[PBE] BaSn (001) surface in Cmcm, 9.5 Å thin film: mean nearest-neighbour (NN) spacing = 3.305 Å, extent of the slab's atomic coordinates along the surface normal = 7.430 Å, min. internuclear distance = 2.917 Å
[LDA] B3N2P (100) surface in Imm2, 6.9 Å thin film: mean nearest-neighbour (NN) spacing = 1.587 Å, extent of the slab's atomic coordinates along the surface normal = 6.315 Å, min. internuclear distance = 1.457 Å